Simulation summary

VASP (PBE+U) predicts that the Ba–S pair in Al<sub>11</sub>Ga<sub>25</sub>N<sub>36</sub> has an energy of the defect level above the VB edge of 1.142 eV, a temperature position of the DLTS peak of 575 K, an E<sub>PL</sub> of 2.19 eV and a radiative capture coefficient for electrons of 0.699 10⁻¹³ cm³/s. r²SCAN+rVV10 predicts that ScInS2 in P63/mmc has a crystal density of 4.20 g/cc, a decomposition energy ΔE<sub>d</sub> (compound minus competing phases) of 38 meV/atom and a cohesive energy of 4.78 eV atom⁻¹. r2SCAN gives Tl<sub>2</sub>Pb<sub>5</sub>Bi<sub>2</sub>Te<sub>10</sub> in R-3m, No. 166 a crystal density of 7.87 g/cc, a cohesive energy of 2.76 eV atom⁻¹ and a density of states at the Fermi level of 0.471 per eV per atom. HSE06 predicts that NaLi<sub>3</sub>I<sub>3</sub>Cl in Pm-3m, No. 221 has a calculated minimum direct band gap of 5.18 eV, a crystal density of 3.53 g/cc and a decomposition energy ΔE<sub>d</sub> (compound minus competing phases) of 118 meV/atom.